At the r²SCAN on r²SCAN+rVV10 geometries level, a Ti atom (in ClTi; bonded to Cl, and to 4 W of the surface) of the adsorbed product of the step TiCl2* → TiCl* + Cl* (earlier: TiCl4 dissociates at its bond to Cl, then the fragment gives Cl to the face) on bare W(110) (coverage 0.88 per nm²) (remark: the product may have lower forms) shows a ground-state Bader charge of Ti of 1.07 e, an atoms-in-molecules (AIM) charge on Ti with the core vacancy present and its charge counted of 0.71 e and a Bader electron gain ΔN of the adsorbate in response to core ionization (overestimates the transferred charge) of 1.31.
According to r²SCAN+rVV10, a single Co adatom on Ru(0001) with 0.25 ML Sb substituted into the top layer (remark: not checked against measurements; the slab's magnetism may be an artefact; the added element's arrangement is assumed) has a minimum activation energy for surface diffusion by hopping of 0.636 eV and an adatom–surface atom exchange barrier, E$_{ex}$ of 0.782 eV.
At the ωB97M-V//ωB97X-D3(BJ) level, the gas-phase dissociation LaCp2Br → LaCp2 + Br (remark: not checked against measurements) shows a D_0 of 4.83 eV.
At the rev-vdW-DF2 level, the reaction Ir(cod)(Cp)* → Ir(cyclo[CCH2CH2CHCHCH2CH2CH])(Cp)* + H* on Ir(100) (cod: 1,5-cyclooctadiene) (remark: this method missed its lab check) shows a reaction barrier measured from the adsorbed reactant of 0.84 eV and a transition-state level on the energy profile, with the gas-phase reactant as zero of -0.94 eV.
According to HSE06 on r²SCAN geometries, an In atom (bonded to 5 O; to 6 O without the defect; 2.69 Å from the defect) at interstitial H (charge -1; as H on metal; nearest metals In at 1.7 Å, In at 2.7 Å, In at 2.9 Å, In at 3.3 Å and In at 3.4 Å) in amorphous In-Ga oxide (In:Ga = 2:1) (remark: such values missed their lab check, which had only other elements; a learned potential made the glass; usually not the lowest form at this charge; includes a lasting rearrangement of the glass) has a C_Q (e²qQ/h) of ¹¹⁵In of -206 MHz.
At the r²SCAN level, the C$_{O}$-N$_{O}$ associate in α-Al$_2$O$_3$ (space group R$\bar{3}$c, rhombohedral) (energetically preferred configuration in each charge state) (remark: not checked against measurements) shows an Ω$_{rel}$ for q = -1 with E$_F$ at the valence-band maximum of 7.6 Å3, a relaxation volume (charge state -1, electron reservoir at the CBM) of -0.3 Å3, a linear strain dependence of the formation energy under in-plane biaxial tension on (001), defect charge -1, Fermi level pinned at the valence band edge of -351 meV/%, a minimum ∂E$_{form}$/∂ε over orientations, uniaxial tension along [100] with lateral relaxation, charge state -1, Fermi level at E$_v$ of -159 meV/% and a max. dE_f/dε over orientations (uniaxial stress ∥ [100], tensile ε > 0, q = -1, E$_F$ = E$_{VBM}$) of -79 meV/%.
According to rev-vdW-DF2//r²SCAN+rVV10, the reaction Zr(THF)* + 4 F* → ZrF4(THF)(g) at the added Zr atom (originally bonded to 6 F) on β-ZrF4(100) with one added ZrF4 unit (1.54 nm² cell) (remark: not checked against measurements) has an E$_{des}$(etch product) of 1.80 eV.
According to harmonic transition-state theory on RPBE//rev-vdW-DF2, the reaction Si2Cl6* → 2 SiCl3* on Co/Si-terminated CoSi(100) precovered with 6.8 Cl per nm² (slab cell with a surface area of 1.17 nm²) (remark: the layer rearranges into a higher form than its reference, and a lower one may exist; only an estimate, as no saddle converged; may be too fast, as any rise to the separated fragments isn't counted; the reactant is unbound in this method, so this means little) has a log10 k$_{fwd}$ (s⁻¹) at 200 °C of -49.8, a log10 k$_{fwd}$ (s⁻¹) at 300 °C of -39.0 and a log10 k$_{fwd}$ (s⁻¹) at 400 °C of -31.5.
According to optB86b-vdW on r²SCAN geometries, Fe migration by the vacancy mechanism in Mo3Si (space group Pm-3n) (on Mo's site, paired with a vacancy of Mo) (remark: not checked against measurements; an upper bound; activation energies built on it missed their lab check) has a migration barrier in all three dimensions of 2.17 eV and an energy of the highest solute–vacancy exchange transition state above the lowest-energy solute–vacancy pair of 1.61 eV.
According to HISS, Sb on Y's site in cubic Y2O3 (space group Ia-3) (on the Y site with 6 O neighbours at a mean 2.28 Å, net spin 1 μB at charge -3 and 0 μB at charge -4) (remark: it has rearranged away from the named sites; one charge is never the lowest (negative U); the same atoms are lower as another defect; such barriers missed their lab check, and real ones can be far lower) has an electron capture barrier E$_b$ (classical, CCD, initial charge state q = -3) of 0.03 eV and a Marcus barrier for electron capture in charge state -3 of 0.03 eV.
According to LDA on rescaled PBEsol geometries, the open step along [11$\bar{2}$] on the N-terminated (111) surface of TiN (space group Fm$\bar{3}$m, cubic) (step one layer high on the unreconstructed (243) vicinal surface (terrace width 8.9 Å), edge termination ranked second in PBEsol energy at midway μ, least-coordinated atom N, 2-fold, same composition as bulk and terraces) (remark: the same calculation in r2SCAN+rVV10 missed its lab check; may include a rearrangement that the flat terrace's cell can't make; the unreconstructed terrace may be unstable against steps) has a step energy per repeat unit along the edge of 1029 meV and a step formation energy β per unit length of 201.0 meV/Å.
At the DD-PBE0 on HSE06 geometries level, Pt on Ga's site in wurtzite GaN (space group P63mc) (charge +2, spin 1/2, about Cs symmetry, nucleus: Pt with 4 N at 1.96 to 1.98 Å, part of the defect and with the most spin) (remark: transition-metal guests' couplings missed their lab check; much of the isotropic part may be the PAW potential's error; the orbital term is left out, and may be large) shows an A$_{iso}$(¹⁹⁵Pt) of -907 MHz.